{"formula": "Sc3FeC4", "sg": "Immm, no. 71", "xc": "DFT-r2SCAN", "theoretical density [g/cm^3]": 4.41, "decomposition energy (negative if stable) [meV atom⁻¹]": -15, "crystal binding energy relative to isolated atoms [eV atom⁻¹]": 6.40, "DOS at the Fermi level [per eV per atom]": 0.40}
{"formula": "NbN", "sg": "R-3m, no. 166", "xc": "DFT-r2SCAN", "theoretical density [g/cm^3]": 8.22, "decomposition energy (negative if stable) [meV atom⁻¹]": 145, "crystal binding energy relative to isolated atoms [eV atom⁻¹]": 6.80, "DOS at the Fermi level [per eV per atom]": 0.40, "lab value": "NbN (cubic, Fm-3m): density 8.36 g/cm³ (theoretical density); NbN (phase not stated): cohesive energy 7.51 eV per atom"}
{"formula": "HfIrBe", "sg": "P6_3/mmc, no. 194", "xc": "DFT-r2SCAN", "theoretical density [g/cm^3]": 14.16, "decomposition energy (negative if stable) [meV atom⁻¹]": 194, "crystal binding energy relative to isolated atoms [eV atom⁻¹]": 6.45, "DOS at the Fermi level [per eV per atom]": 0.44}
{"formula": "Fe3Co5Si6", "sg": "P-1", "xc": "DFT-r2SCAN", "theoretical density [g/cm^3]": 7.11, "crystal binding energy relative to isolated atoms [eV atom⁻¹]": 5.04, "DOS at the Fermi level [per eV per atom]": 0.199}
{"formula": "NaLuBr4", "sg": "P2/c, no. 13", "xc": "r2SCAN+rVV10", "theoretical density [g/cm^3]": 4.70, "decomposition energy (negative if stable) [meV atom⁻¹]": 18, "crystal binding energy relative to isolated atoms [eV atom⁻¹]": 3.90}
{"formula": "Rb3VO4", "sg": "P-421c", "xc": "DFT-r2SCAN", "theoretical density [g/cm^3]": 3.83, "decomposition energy (negative if stable) [meV atom⁻¹]": 42, "crystal binding energy relative to isolated atoms [eV atom⁻¹]": 4.59}
{"formula": "La2MnVO6", "sg": "P21/c", "xc": "r2SCAN+U", "theoretical density [g/cm^3]": 6.38, "decomposition energy (negative if stable) [meV atom⁻¹]": -2}
{"formula": "Cr3MoO8", "sg": "Immm", "xc": "PBE+U", "theoretical density [g/cm^3]": 5.03, "DOS at the Fermi level [per eV per atom]": 0.17}
{"formula": "LaOsGe", "sg": "P4/nmm", "xc": "DFT-r2SCAN", "theoretical density [g/cm^3]": 9.95, "decomposition energy (negative if stable) [meV atom⁻¹]": 83, "crystal binding energy relative to isolated atoms [eV atom⁻¹]": 5.86, "DOS at the Fermi level [per eV per atom]": 0.80}
{"formula": "Ir5Cd2ZnB2", "sg": "P4/mbm, no. 127", "xc": "DFT-PBE", "theoretical density [g/cm^3]": 15.37, "crystal binding energy relative to isolated atoms [eV atom⁻¹]": 5.30, "DOS at the Fermi level [per eV per atom]": 0.31}
{"formula": "BaMgMnBi2", "sg": "I-4m2, no. 119", "xc": "DFT-r2SCAN", "theoretical density [g/cm^3]": 6.72, "decomposition energy (negative if stable) [meV atom⁻¹]": 30, "crystal binding energy relative to isolated atoms [eV atom⁻¹]": 2.95}
{"formula": "Hg2TeI", "sg": "C2/c", "xc": "r2SCAN+rVV10", "theoretical density [g/cm^3]": 7.81, "decomposition energy (negative if stable) [meV atom⁻¹]": 52, "crystal binding energy relative to isolated atoms [eV atom⁻¹]": 1.56}
{"formula": "La2CuAlO5", "sg": "P-6m2, no. 187", "xc": "DFT-PBE", "theoretical density [g/cm^3]": 5.23, "decomposition energy (negative if stable) [meV atom⁻¹]": 129, "crystal binding energy relative to isolated atoms [eV atom⁻¹]": 6.17}
{"formula": "pyrite-type PdAs2", "xc": "DFT-r2SCAN", "theoretical density [g/cm^3]": 7.77, "decomposition energy (negative if stable) [meV atom⁻¹]": -102, "crystal binding energy relative to isolated atoms [eV atom⁻¹]": 3.62, "DOS at the Fermi level [per eV per atom]": 0.14, "lab value": "density 7.93 g/cm³ (pyrite, single crystal, calculated from the measured unit cell)"}
{"formula": "MnGa2", "sg": "Cmmm, no. 65", "xc": "r2SCAN+rVV10", "theoretical density [g/cm^3]": 7.27, "crystal binding energy relative to isolated atoms [eV atom⁻¹]": 3.31, "DOS at the Fermi level [per eV per atom]": 0.318}
{"formula": "Ho3Hg", "sg": "P6_3/mmc, no. 194", "xc": "DFT-r2SCAN", "theoretical density [g/cm^3]": 10.73, "DOS at the Fermi level [per eV per atom]": 0.75}
{"formula": "LaMnFeS4", "sg": "P4/nbm", "xc": "DFT-r2SCAN", "theoretical density [g/cm^3]": 3.98, "decomposition energy (negative if stable) [meV atom⁻¹]": 10, "crystal binding energy relative to isolated atoms [eV atom⁻¹]": 4.79}
{"formula": "Tm8Rh3Ir5", "sg": "Pm-3m", "xc": "DFT-r2SCAN", "theoretical density [g/cm^3]": 14.43, "decomposition energy (negative if stable) [meV atom⁻¹]": 3, "DOS at the Fermi level [per eV per atom]": 0.33}
{"formula": "TlAuS2", "sg": "P3_121, no. 152", "xc": "r2SCAN+rVV10", "theoretical density [g/cm^3]": 8.37, "crystal binding energy relative to isolated atoms [eV atom⁻¹]": 3.20}
{"formula": "Pd2AuBi", "sg": "Fm-3m, no. 225", "xc": "DFT-r2SCAN", "theoretical density [g/cm^3]": 14.10, "decomposition energy (negative if stable) [meV atom⁻¹]": 24, "crystal binding energy relative to isolated atoms [eV atom⁻¹]": 3.67, "DOS at the Fermi level [per eV per atom]": 0.33}
{"formula": "BaCu2TiS4", "sg": "Ama2", "xc": "DFT-PBE", "theoretical density [g/cm^3]": 4.06, "decomposition energy (negative if stable) [meV atom⁻¹]": -31, "crystal binding energy relative to isolated atoms [eV atom⁻¹]": 4.50}
{"formula": "BaZnGe", "sg": "P6_3/mmc, no. 194", "xc": "DFT-r2SCAN", "theoretical density [g/cm^3]": 5.52, "decomposition energy (negative if stable) [meV atom⁻¹]": -63, "crystal binding energy relative to isolated atoms [eV atom⁻¹]": 3.06, "DOS at the Fermi level [per eV per atom]": 0.17}
{"formula": "SrCu2Sn2", "sg": "P4/nmm", "xc": "DFT-r2SCAN", "theoretical density [g/cm^3]": 6.80, "decomposition energy (negative if stable) [meV atom⁻¹]": 22, "crystal binding energy relative to isolated atoms [eV atom⁻¹]": 3.57, "DOS at the Fermi level [per eV per atom]": 0.39}
{"formula": "Ta3SiB5", "sg": "Cmcm", "xc": "DFT-PBE", "theoretical density [g/cm^3]": 11.46, "crystal binding energy relative to isolated atoms [eV atom⁻¹]": 7.30, "DOS at the Fermi level [per eV per atom]": 0.27}